First-principles data

Formula; Space group; Functional; R2SCAN gap without the coupling [eV]; measured
orthorhombic CsRbPdI4; Pmmm; r2SCAN; 1.18; -
orthorhombic NbBr2F2; Immm; r2SCAN; 1.98; -
orthorhombic TaO2I; Cmcm; r2SCAN; 0.96; -
CsBiPdF6; Cm; r2SCAN; 1.72; -
monoclinic bismuth niobate (BiNbO4); C2; r2SCAN; 2.91; BiNbO4 (phase not stated): band gap 2.6 eV
monoclinic C13H9NO2; P21; r2SCAN; 2.49; -
monoclinic C4H8CdCl2N8; P21/c; r2SCAN; 4.42; -
trigonal magnesium arsenide; -; r2SCAN; 1.42; Mg3As2 (cubic, Ia-3): band gap 2.6 eV
trigonal Rb2Y2Te3Se; P3m1; r2SCAN; 1.57; -
Mg3B7O13F; R3c; r2SCAN; 5.85; -
rhombohedral CsNa2SbCl6; R3; r2SCAN; 3.90; -
LaAsO3; R-3m; r2SCAN; 4.28; -
monoclinic MgGa2Br8; C2/m; r2SCAN; 3.51; -
orthorhombic Cs5ScO4; Pmmn; r2SCAN; 2.11; -
monoclinic MgSb2S4; C2/m; r2SCAN; 1.54; -
tetragonal Li4OCl2; I4/mmm; r2SCAN; 5.91; -
tetragonal BaAl2Te4; I4/m; r2SCAN; 2.12; -
rhombohedral SrPdCl6; R-3m; r2SCAN; 0.87; -
Na2IrH7; C2/c; r2SCAN; 4.08; -
monoclinic Ag5BiSe4; C2/m; r2SCAN; 0.10; -
triclinic Ca(PF6)F; P-1; r2SCAN; 8.35; -
monoclinic C12H9BrClN3O3; Cc; r2SCAN; 2.55; -
trigonal KNaZn2P2; P-3m1; r2SCAN; 1.48; -
cubic Rb2LiLuCl6; Fm-3m; r2SCAN; 5.83; -